monoclinic TmCuMo₂O₈ (0 1 0) (P2/c) by HSE06, as a correction to r²SCAN (remark: about 1.3 eV more on a face of like energy; 4f levels left out) → HSE06 electron affinity 4.27 eV, HSE06 ionization potential of the most stable surface 6.21 eV